When a surface Hf atom (bonded to 5 O, and to F of the adsorbate; 0.8 Å below the adsorbate-free surface's top heavy atom) beside intact adsorbed XeF2 on bare monoclinic HfO2(001) (coverage 0.95 per nm²) is calculated with r2SCAN+rVV10 (remark: the surface is metastable, as it has a lower form; at best metastable, as a reacted form is lower), the shortest bond length Hf-O is 1.95 Å, the longest bond length Hf-O is 2.39 Å and the bond length Hf-F (to the adsorbate) is 2.22 Å.